DFT results

MACE-MPA-0 (machine-learned potential) predicts that FeNiPd6 [#123] has a ΔE_f of -0.04 eV atom⁻¹.

SCAN gives HfMnSb2 [#164] (remark: doubtful: it includes the strain energy of another functional's geometry) a ΔE_f of -0.38 eV atom⁻¹.

DFT (LDA) predicts that Zr2Sn2PtSe10 [P3m1] (remark: doubtful: it includes the strain energy of another functional's geometry) has a ΔE_f of -0.74 eV atom⁻¹.

DFT-HSE06 predicts that Ag4Bi [#12] has a ΔE_f of 0.03 eV atom⁻¹.

DFT (LDA) predicts that Au4Ca4GeSi3 [#146] has a ΔE_f of -0.66 eV atom⁻¹.

PET-OMat-S (machine-learned potential) gives MgZn4Se5 [I4/mmm] a ΔE_f of -0.56 eV atom⁻¹.

DFT-r2SCAN gives C3CrTaZr [#44] a ΔE_f of -0.54 eV atom⁻¹.

PET-OMat-S (machine-learned potential) predicts that As2Ca3N2SrZn2 [#6] has a ΔE_f of -0.88 eV atom⁻¹.

vdW-DF-cx gives Ti3NbRu3Co [Amm2] (remark: doubtful: it includes the strain energy of another functional's geometry) a ΔE_f of -0.55 eV atom⁻¹.

OFR2 predicts that SnSi5 [P2/c] (remark: doubtful: it includes the strain energy of another functional's geometry) has a ΔE_f of 0.08 eV atom⁻¹.

SevenNet-0 (machine-learned potential) predicts that Cs2H4Ni [#139] has a ΔE_f of -0.07 eV atom⁻¹.

DFT-HSE06 gives Pb2SnHgS4 [P2/m] (remark: doubtful: it includes the strain energy of another functional's geometry) a ΔE_f of -0.34 eV atom⁻¹.

BEEF-vdW predicts that AsBa2BiLi2 [#38] (remark: doubtful: it includes the strain energy of another functional's geometry) has a ΔE_f of -0.90 eV atom⁻¹.

PET-OMat-S (machine-learned potential) predicts that Pt3Ta [#221] has a ΔE_f of -0.57 eV atom⁻¹.

revTPSS predicts that TaSn2PtS8 [P2/m] (remark: doubtful: it includes the strain energy of another functional's geometry) has a ΔE_f of -0.48 eV atom⁻¹.

AM05 gives Mg2SeTe3Zn2 [#115] (remark: doubtful: it includes the strain energy of another functional's geometry) a ΔE_f of -0.58 eV atom⁻¹.